Within ωB97X-D3(BJ), gaseous NiF2⁻ (doublet, anion of: nickel difluoride) is found to have a Hirshfeld charge of the nickel atom of -0.10 e, a net charge on each F atom from Hirshfeld population analysis of -0.45 e, a Hirshfeld spin population ρ_spin(Ni) of 0.94 and an unpaired spin population on each fluorine from Hirshfeld analysis of 0.03. gaseous Ni(OMe)2 (name: dimethoxonickel) was studied in ωB97X-D3(BJ), where its Hirshfeld charge of the nickel atom equals 0.45 e, its net Hirshfeld charge per methoxo group equals -0.23 e, its Hirshfeld spin population ρ_spin(Ni) equals 1.53 and its Hirshfeld spin population on each methoxy ligand equals 0.24. Within ωB97X-D3(BJ), gaseous NiI⁻ (triplet, anion of: nickel monoiodide) (remark: a ground state's spin is unsure) is found to have a Hirshfeld charge of the nickel atom of -0.46 e, a Hirshfeld charge of the iodine atom of -0.54 e, a Hirshfeld spin population ρ_spin(Ni) of 1.91 and a Hirshfeld spin population ρ_spin(I) of 0.10. Within ωB97X-D3(BJ), gaseous NiO⁺ (quartet, cation of: nickel monoxide) is found to have a Hirshfeld charge of the nickel atom of 0.96 e, a Hirshfeld charge of the oxygen atom of 0.04 e, a Hirshfeld spin population ρ_spin(Ni) of 1.54 and a Hirshfeld spin population ρ_spin(O) of 1.46. gaseous NiOI⁻ (triplet, anion of: iodooxonickel) was studied in ωB97X-D3(BJ), where its Hirshfeld charge of the nickel atom equals -0.03 e, its Hirshfeld charge of the oxygen atom equals -0.53 e, its Hirshfeld charge of the iodine atom equals -0.44 e, its Hirshfeld spin population ρ_spin(Ni) equals 1.27, its Hirshfeld spin population ρ_spin(O) equals 0.68 and its Hirshfeld spin population ρ_spin(I) equals 0.05. Within ωB97X-D3(BJ), gaseous NiFCl (name: chlorofluoronickel) is found to have a Hirshfeld charge of the nickel atom of 0.49 e, a Hirshfeld charge of the fluorine atom of -0.29 e, a Hirshfeld charge of the chlorine atom of -0.20 e, a Hirshfeld spin population ρ_spin(Ni) of 1.67, a Hirshfeld spin population ρ_spin(F) of 0.16 and a Hirshfeld spin population ρ_spin(Cl) of 0.18. gaseous NiH(acac)⁻ (doublet, anion of: (acetylacetonato)hydridonickel) was studied in ωB97X-D3(BJ), where its Hirshfeld charge of the nickel atom equals -0.19 e, its Hirshfeld (stockholder) charge of the terminal H directly attached to the central Ni equals -0.27 e, its q_Hirshfeld(acac) equals -0.54 e, its Hirshfeld spin population ρ_spin(Ni) equals 0.97, its Hirshfeld spin population on the terminal H atom bonded to the central Ni equals 0.01 and its Hirshfeld spin population on the acetylacetonato ligand equals 0.03. Within ωB97X-D3(BJ), gaseous Ni(dmap) (name: (1-dimethylamino-2-propoxo)nickel) is found to have a Hirshfeld charge of the nickel atom of 0.16 e, a Hirshfeld charge on the 1-dimethylamino-2-propoxo ligand of -0.16 e, a Hirshfeld spin population ρ_spin(Ni) of 0.92 and a Hirshfeld spin population on the 1-dimethylamino-2-propoxo ligand of 0.08. gaseous NiOBr⁻ (triplet, anion of: bromooxonickel) was studied in ωB97X-D3(BJ), where its Hirshfeld charge of the nickel atom equals -0.02 e, its Hirshfeld charge of the oxygen atom equals -0.54 e, its Hirshfeld charge of the bromine atom equals -0.44 e, its Hirshfeld spin population ρ_spin(Ni) equals 1.28, its Hirshfeld spin population ρ_spin(O) equals 0.66 and its Hirshfeld spin population ρ_spin(Br) equals 0.06. gaseous NiH(dmap)⁺ (doublet, cation of: (1-dimethylamino-2-propoxo)hydridonickel) was studied in ωB97X-D3(BJ), where its Hirshfeld charge of the nickel atom equals 0.47 e, its Hirshfeld (stockholder) charge of the terminal H directly attached to the central Ni equals -0.03 e, its Hirshfeld charge on the 1-dimethylamino-2-propoxo ligand equals 0.56 e, its Hirshfeld spin population ρ_spin(Ni) equals 0.69, its Hirshfeld spin population on the terminal H atom bonded to the central Ni equals -0.03 and its Hirshfeld spin population on the 1-dimethylamino-2-propoxo ligand equals 0.34. gaseous Ni(NMe2) (name: (dimethylamido)nickel) was studied in ωB97X-D3(BJ), where its Hirshfeld charge of the nickel atom equals 0.21 e, its sum of Hirshfeld atomic charges in the dimethylamido ligand equals -0.21 e, its Hirshfeld spin population ρ_spin(Ni) equals 0.82 and its dimethylamido ligand spin population from Hirshfeld analysis equals 0.18. Within ωB97X-D3(BJ), gaseous Ni(EtCp)2⁺ (doublet, cation of: bis(ethylcyclopentadienyl)nickel) is found to have a Hirshfeld charge of the nickel atom of 0.23 e, a least positive Hirshfeld charge on one ethylcyclopentadienyl ligand of 0.38 e, a most positive Hirshfeld charge on one ethylcyclopentadienyl ligand of 0.39 e, a Hirshfeld spin population ρ_spin(Ni) of 0.68 and a Hirshfeld spin population on each ethylcyclopentadienyl ligand of 0.16. Within ωB97X-D3(BJ), gaseous Ni(CO)2(PMe3) (name: dicarbonyl(trimethylphosphine)nickel) is found to have a Hirshfeld charge of the nickel atom of -0.12 e, a Hirshfeld group charge per coordinated carbonyl of -0.06 e and a Hirshfeld charge on the trimethylphosphine ligand of 0.24 e. Within ωB97X-D3(BJ), gaseous Ni(CNMe)⁻ (doublet, anion of: (methyl isocyanide)nickel) is found to have a Hirshfeld charge of the nickel atom of -0.59 e, a Hirshfeld charge on the methyl isocyanide ligand of -0.41 e, a Hirshfeld spin population ρ_spin(Ni) of 1.48 and a Hirshfeld spin population on the methyl isocyanide ligand of -0.48.